First-principles data

Formula & System & Functional & Remark & Result \\
\hline
a free-standing (110) film of 4 cation layers cut from polar orthorhombic (Pmn21) HfO2 & indexed on a 3.4 × 5.1 × 3.8 Å cell, bare & r2SCAN+rVV10 & not checked against measurements; the k-mesh can miss a band edge & mean IE of the two faces 6.85 eV; electron affinity averaged over both surfaces 2.79 eV; calculated E_gap (counting any surface states) 4.1 eV \\
the Al vacancy on Al/Ru-terminated Os2Al3-type Ru2Al3(112) & ideal cut, lowest-energy termination & PBEsol & the same calculation in r2SCAN missed its lab check on pure metals' adatoms; this ideal face wouldn't be stable in equilibrium; uses lower magnetic states in which it wasn't relaxed & hopping barrier along [-110] 0.96 eV; total activation energy of diffusion (E_form + E_mig) in the [-110] direction, stoichiometric crystal at 300 °C 2.12 eV; migration energy barrier Em along [-110] with respect to the path's lowest metastable configuration 0.35 eV; migration barrier across [-110] 1.99 eV; E_f + Em, diffusion ⊥ [-110], stoichiometric, 300 °C 3.14 eV \\
polar orthorhombic HfO2 (Pca21) with clustered Ce dopants on 12.5% of the cation sites & zero stress, Hf28Ce4O64 supercell, homogeneous switching via Pbcm with O atoms crossing the cation planes & r2SCAN & not checked against measurements & ferroelectric switching barrier 176.3 meV per formula unit; energy of the switched state relative to the initial state, with the dopant sites unchanged 0.0 meV per formula unit; spontaneous polarization Ps (half the switched charge along c) 72.8 μC/cm² \\
amorphous In-Ga-Zn oxide (In:Ga:Zn = 1:3:2) & O atom (bonded to 2 Ga and 1 Zn; 2.84 Å from the defect) at an O vacancy holding one H (charge -1; as H on metal; the missing O was bonded to 3 Ga; nearest metals Ga at 1.4 Å, In at 2.1 Å, Zn at 2.4 Å, Ga at 3.3 Å and Ga at 3.4 Å) & r2SCAN & not checked against measurements; a learned potential made the glass; metals trap two of the electrons, and in HSE06 such forms are almost never as stable as charge +1; without the cell's charged background, about 0.2 eV higher per unit of positive charge; with the core hole its sign may differ & initial-state O 1s core-level shift (CLS) from the mean O binding energy in the defect-free film -0.26 eV; initial-state O 1s core-level shift (CLS) from the same atom's binding energy in the pristine structure -0.40 eV \\